Zr₃TiC [Pm-3m] was studied in PBEsol, where its average DOS within approximately ±0.2 eV of the Fermi level equals 1.209 states/eV per atom, its Hill shear modulus equals 69.92 GPa, its isotropic Young's modulus in the Voigt–Reuss–Hill (VRH) scheme equals 179.6 GPa, its elastic tensor component C11 equals 244.2 GPa, its elastic tensor component C12 equals 85.89 GPa and its elastic tensor component C44 equals 64.36 GPa.

Mn₃Pt₂ [P4/mmm] (under uniaxial strain of -1% in the [100] direction) was studied in r2SCAN (remark: not the ground state; doubtful; without LO-TO splitting), where its highest phonon wavenumber at q = 0 (without LO–TO splitting) equals 262 1/cm.

Ru₂N [Pnnm] was studied in PBEsol, where its formation energy from the elements equals 0.33 eV atom⁻¹.

Within PBEsol, Sc₂GeTe [R3m] (remark: without LO-TO splitting) is found to have a highest phonon wavenumber at q = 0 (without LO–TO splitting) of 257 1/cm.